DFT results

| Formula | Symmetry | System | Functional | Lattice parameter a [angstrom] | c-axis length [angstrom] | D_calc [g/cm³] | Mean nearest-neighbor separation [angstrom] |
|---|---|---|---|---|---|---|---|
| Ga2GeSe | I-42d | 4 GPa | hybrid DFT (HSE06) | 5.636 | 11.40 | 5.340 | 2.420 |